{"formula": "As-site-doped BAs (F-43m) with 5.7×10²⁰ C atoms per cm³ (1.56% of that sublattice)", "case": "non-SOC calculation, ordered array of neutral impurities, host at its undoped r2SCAN lattice constants", "xc": "HSE06 on r2SCAN geometries", "remark": "not checked against measurements", "rigid-band EV − EF of the undoped host at the same hole density [eV]": 0.248, "g(EF) of the undoped host in the rigid-band model at equal hole concentration [per eV per cm³]": 3.6e+21}
{"formula": "InAlP2 (P-4m2) with Mg on 12.5% of the Al sites (1.4×10²¹ cm⁻³)", "case": "ordered alloy, periodic array of neutral dopants, at the undoped r2SCAN lattice, no spin-orbit coupling", "xc": "TASK on r2SCAN geometries", "remark": "not checked against measurements", "E_VBM − EF [eV]": 0.263, "depth of EF below the CB edge [eV]": 2.850}
{"formula": "heavily zinc-doped BAs (F-43m, 2.3×10²¹ dopant atoms/cm³ on 6.25% of the boron sites)", "case": "non-SOC calculation, ordered array of neutral impurities, host at its undoped r2SCAN lattice constants", "xc": "LAK on r2SCAN geometries", "remark": "not checked against measurements; the Fermi level is uncertain", "E_VBM − EF [eV]": 0.505, "depth of EF below the CB edge [eV]": 1.951}
{"formula": "Si3Ge:Be (P-4m2, [Be] = 7.5×10²⁰ cm⁻³, 2.08% of Si sites)", "case": "ordered-alloy crystal, periodically repeated neutral dopant, C2v site next to 2 Si and 2 Ge, fixed undoped r2SCAN cell, no spin–orbit coupling", "xc": "r2SCAN meta-GGA", "remark": "not checked against measurements; another form is close in energy, and other methods may prefer it", "rigid-band EV − EF of the undoped host at the same hole density [eV]": 0.430, "g(EF) of the undoped host in the rigid-band model at equal hole concentration [per eV per cm³]": 5.9e+21}
{"formula": "Ga-site-doped GaSb (F-43m) with 2.7×10²⁰ Be atoms per cm³ (1.56% of that sublattice)", "case": "neutral dopants in a periodic supercell, lattice constants fixed at the undoped r2SCAN+rVV10 values, without SOC", "xc": "LAK on r2SCAN geometries", "remark": "not checked against measurements", "rigid-band EV − EF of the undoped host at the same hole density [eV]": 0.164, "g(EF) of the undoped host in the rigid-band model at equal hole concentration [per eV per cm³]": 2.6e+21}
{"formula": "2H-MoS2 (P63/mmc) with Ta on 3.12% of the Mo sites (5.8×10²⁰ cm⁻³)", "case": "bulk layered crystal, periodic array of neutral dopants, at the undoped r2SCAN+rVV10 lattice, no spin-orbit coupling", "xc": "TASK on r2SCAN+rVV10 geometries", "remark": "not checked against measurements", "rigid-band EV − EF of the undoped host at the same hole density [eV]": 0.335, "g(EF) of the undoped host in the rigid-band model at equal hole concentration [per eV per cm³]": 2.8e+21}
{"formula": "InSb (F-43m) with Be on 3.12% of the In sites (4.5×10²⁰ cm⁻³)", "case": "periodic array of neutral dopants, at the undoped r2SCAN+rVV10 lattice, no spin-orbit coupling", "xc": "TASK on r2SCAN geometries", "remark": "not checked against measurements", "E_VBM − EF [eV]": 0.204, "depth of EF below the CB edge [eV]": 0.640}
{"formula": "heavily beryllium-doped AlP (F-43m, 1.5×10²¹ dopant atoms/cm³ on 6.25% of the aluminum sites)", "case": "non-SOC calculation, ordered array of neutral impurities, host at its undoped r2SCAN lattice constants", "xc": "r2SCAN meta-GGA", "remark": "not checked against measurements", "rigid-band EV − EF of the undoped host at the same hole density [eV]": 0.207, "g(EF) of the undoped host in the rigid-band model at equal hole concentration [per eV per cm³]": 1.1e+22}
{"formula": "γ-InSe (R3m) with 2 at.% of the Se sublattice occupied by P (3.4×10^20 cm^-3)", "case": "bulk layered crystal, periodic neutral dopants, site beside 3 In (lower half of its layer, along z), undoped r2SCAN+rVV10 lattice, site symmetry 3m, no SOC", "xc": "LAK on r2SCAN+rVV10 geometries", "remark": "not checked against measurements; another form is close in energy, and other methods may prefer it", "E_VBM − EF [eV]": 0.204, "depth of EF below the CB edge [eV]": 1.298}
{"formula": "In-site-doped InAs (F-43m) with 5.6×10²⁰ Hg atoms per cm³ (3.12% of that sublattice)", "case": "neutral dopants in a periodic supercell, lattice constants fixed at the undoped r2SCAN+rVV10 values, without SOC", "xc": "HSE06 on r2SCAN geometries", "remark": "not checked against measurements", "rigid-band EV − EF of the undoped host at the same hole density [eV]": 0.190, "g(EF) of the undoped host in the rigid-band model at equal hole concentration [per eV per cm³]": 4.5e+21}
{"formula": "GaAlAs2 (P-4m2) with Zn on 12.5% of the Al sites (1.4×10²¹ cm⁻³)", "case": "ordered alloy, periodic array of neutral dopants, at the undoped r2SCAN lattice, no spin-orbit coupling", "xc": "HSE06 on r2SCAN geometries", "remark": "not checked against measurements", "Fermi energy measured down from the top of the valence band in the dopant-free host with as many holes and a uniform neutralizing background [eV]": 0.297}
{"formula": "GaSb (F-43m) with Ca on 3.12% of the Ga sites (5.5×10²⁰ cm⁻³)", "case": "periodic array of neutral dopants, at the undoped r2SCAN+rVV10 lattice, site symmetry 3m, no spin-orbit coupling", "xc": "TASK on r2SCAN geometries", "remark": "not checked against measurements; another form is close in energy, and other methods may prefer it", "Fermi energy measured down from the top of the valence band in the dopant-free host with as many holes and a uniform neutralizing background [eV]": 0.272}
{"formula": "Te-site-doped CdTe (F-43m) with 2.3×10²⁰ As atoms per cm³ (1.56% of that sublattice)", "case": "neutral dopants in a periodic supercell, lattice constants fixed at the undoped r2SCAN+rVV10 values, without SOC", "xc": "r2SCAN meta-GGA", "remark": "not checked against measurements", "E_VBM − EF [eV]": 0.075, "depth of EF below the CB edge [eV]": 1.240}
{"formula": "Ga-site-doped GaAs (F-43m) with 3.4×10²⁰ Ca atoms per cm³ (1.56% of that sublattice)", "case": "non-SOC calculation, ordered array of neutral impurities, host at its undoped r2SCAN lattice constants", "xc": "LAK on r2SCAN geometries", "remark": "not checked against measurements", "Fermi energy measured down from the top of the valence band in the dopant-free host with as many holes and a uniform neutralizing background [eV]": 0.141}
{"formula": "γ-InSe (R3m) with 2 at.% of the Se sublattice occupied by As (3.4×10^20 cm^-3)", "case": "bulk layered crystal, periodic neutral dopants, site beside 3 In (lower half of its layer, along z), undoped r2SCAN+rVV10 lattice, site symmetry 3m, no SOC", "xc": "LAK on r2SCAN+rVV10 geometries", "remark": "not checked against measurements; another form is close in energy, and other methods may prefer it", "Fermi energy measured down from the top of the valence band in the dopant-free host with as many holes and a uniform neutralizing background [eV]": 0.237}
{"formula": "Ga-site-doped GaP (F-43m) with 3.9×10²⁰ Zn atoms per cm³ (1.56% of that sublattice)", "case": "non-SOC calculation, ordered array of neutral impurities, host at its undoped r2SCAN lattice constants", "xc": "TASK on r2SCAN geometries", "remark": "not checked against measurements", "E_VBM − EF [eV]": 0.142, "depth of EF below the CB edge [eV]": 2.477}
{"formula": "AlP (F-43m) with Mg on 3.12% of the Al sites (7.6×10²⁰ cm⁻³)", "case": "periodic array of neutral dopants, at the undoped r2SCAN lattice, no spin-orbit coupling", "xc": "r2SCAN meta-GGA", "remark": "not checked against measurements", "Fermi energy measured down from the top of the valence band in the dopant-free host with as many holes and a uniform neutralizing background [eV]": 0.129}
{"formula": "Ga-site-doped GaSb (F-43m) with 5.5×10²⁰ Mg atoms per cm³ (3.12% of that sublattice)", "case": "neutral dopants in a periodic supercell, lattice constants fixed at the undoped r2SCAN+rVV10 values, without SOC", "xc": "TASK on r2SCAN geometries", "remark": "not checked against measurements", "Fermi energy measured down from the top of the valence band in the dopant-free host with as many holes and a uniform neutralizing background [eV]": 0.272}
{"formula": "Al-site-doped AlSb (F-43m) with 5.4×10²⁰ Zn atoms per cm³ (3.12% of that sublattice)", "case": "neutral dopants in a periodic supercell, lattice constants fixed at the undoped r2SCAN+rVV10 values, without SOC", "xc": "TASK on r2SCAN geometries", "remark": "not checked against measurements", "E_VBM − EF [eV]": 0.172, "depth of EF below the CB edge [eV]": 2.210}
{"formula": "As-site-doped GaAs (F-43m) with 6.9×10²⁰ Sn atoms per cm³ (3.12% of that sublattice)", "case": "non-SOC calculation, ordered array of neutral impurities, host at its undoped r2SCAN lattice constants", "xc": "r2SCAN meta-GGA", "remark": "not checked against measurements", "E_VBM − EF [eV]": 0.191, "depth of EF below the CB edge [eV]": 0.966}
{"formula": "ZnSe (F-43m) with As on 3.12% of the Se sites (6.9×10²⁰ cm⁻³)", "case": "periodic array of neutral dopants, at the undoped r2SCAN lattice, no spin-orbit coupling", "xc": "LAK on r2SCAN geometries", "remark": "not checked against measurements", "rigid-band EV − EF of the undoped host at the same hole density [eV]": 0.141, "g(EF) of the undoped host in the rigid-band model at equal hole concentration [per eV per cm³]": 7.4e+21}
{"formula": "Ge (Fd-3m) with Be on 1.56% of the Ge sites (6.8×10²⁰ cm⁻³)", "case": "periodic array of neutral dopants, at the undoped r2SCAN lattice, no spin-orbit coupling, conduction band edge taken at L", "xc": "HSE06 on r2SCAN geometries", "remark": "not checked against measurements", "E_VBM − EF [eV]": 0.487, "depth of EF below the CB edge [eV]": 1.130}
{"formula": "GaAlAs2:Be (P-4m2, 12.5% of Al sites, [Be] = 1.4×10²¹ cm⁻³)", "case": "non-SOC calculation, ordered alloy host at its undoped r2SCAN lattice constants, periodic neutral impurity array", "xc": "TASK on r2SCAN geometries", "remark": "not checked against measurements", "Fermi energy measured down from the top of the valence band in the dopant-free host with as many holes and a uniform neutralizing background [eV]": 0.294}
{"formula": "InAlP2 (P-4m2) with C on 6.25% of the P sites (1.4×10²¹ cm⁻³)", "case": "ordered alloy, periodic array of neutral dopants, at the undoped r2SCAN lattice, no spin-orbit coupling", "xc": "TASK on r2SCAN geometries", "remark": "not checked against measurements", "Fermi energy measured down from the top of the valence band in the dopant-free host with as many holes and a uniform neutralizing background [eV]": 0.303}
{"formula": "heavily zinc-doped SiGe (F-43m, 1.5×10²¹ dopant atoms/cm³ on 6.25% of the silicon sites)", "case": "non-SOC calculation, ordered alloy host at its undoped r2SCAN lattice constants, periodic neutral impurity array", "xc": "r2SCAN meta-GGA", "remark": "not checked against measurements", "Fermi energy measured down from the top of the valence band in the dopant-free host with as many holes and a uniform neutralizing background [eV]": 0.668}
{"formula": "heavily tin-doped GaAs (F-43m, 1.4×10²¹ dopant atoms/cm³ on 6.25% of the arsenic sites)", "case": "non-SOC calculation, ordered array of neutral impurities, host at its undoped r2SCAN lattice constants", "xc": "LAK on r2SCAN geometries", "remark": "not checked against measurements", "rigid-band EV − EF of the undoped host at the same hole density [eV]": 0.342, "g(EF) of the undoped host in the rigid-band model at equal hole concentration [per eV per cm³]": 6.5e+21}
{"formula": "2H-MoS2 (space group P63/mmc) with Nb replacing 3.12% of the Mo atoms (5.8×10²⁰ cm⁻³)", "case": "ordered uncharged dopants in a bulk layered crystal, r2SCAN+rVV10-optimized lattice of the undoped material, spin-orbit effects ignored", "xc": "LAK on r2SCAN+rVV10 geometries", "remark": "not checked against measurements", "rigid-band EV − EF of the undoped host at the same hole density [eV]": 0.324, "g(EF) of the undoped host in the rigid-band model at equal hole concentration [per eV per cm³]": 2.9e+21}
{"formula": "Ge (Fd-3m) with Mg on 3.12% of the Ge sites (1.4×10²¹ cm⁻³)", "case": "periodic array of neutral dopants, at the undoped r2SCAN lattice, no spin-orbit coupling, conduction band edge taken at L", "xc": "HSE06 on r2SCAN geometries", "remark": "not checked against measurements", "Fermi energy measured down from the top of the valence band in the dopant-free host with as many holes and a uniform neutralizing background [eV]": 0.741}
{"formula": "AlAs (F-43m) with Mg on 3.12% of the Al sites (6.8×10²⁰ cm⁻³)", "case": "periodic array of neutral dopants, at the undoped r2SCAN lattice, no spin-orbit coupling", "xc": "LAK on r2SCAN geometries", "remark": "not checked against measurements", "Fermi energy measured down from the top of the valence band in the dopant-free host with as many holes and a uniform neutralizing background [eV]": 0.146}
{"formula": "InAlP2 (P-4m2) with Mg on 3.12% of the In sites (3.4×10²⁰ cm⁻³)", "case": "ordered alloy, periodic array of neutral dopants, at the undoped r2SCAN lattice, no spin-orbit coupling", "xc": "TASK on r2SCAN geometries", "remark": "not checked against measurements", "Fermi energy measured down from the top of the valence band in the dopant-free host with as many holes and a uniform neutralizing background [eV]": 0.155}
{"formula": "heavily carbon-doped BAs (F-43m, 1.1×10²¹ dopant atoms/cm³ on 3.12% of the arsenic sites)", "case": "non-SOC calculation, ordered array of neutral impurities, host at its undoped r2SCAN lattice constants", "xc": "LAK on r2SCAN geometries", "remark": "not checked against measurements", "rigid-band EV − EF of the undoped host at the same hole density [eV]": 0.386, "g(EF) of the undoped host in the rigid-band model at equal hole concentration [per eV per cm³]": 4.8e+21}
{"formula": "Al-site-doped AlSb (F-43m) with 2.7×10²⁰ Zn atoms per cm³ (1.56% of that sublattice)", "case": "neutral dopants in a periodic supercell, lattice constants fixed at the undoped r2SCAN+rVV10 values, without SOC", "xc": "TASK on r2SCAN geometries", "remark": "not checked against measurements", "E_VBM − EF [eV]": 0.112, "depth of EF below the CB edge [eV]": 2.155}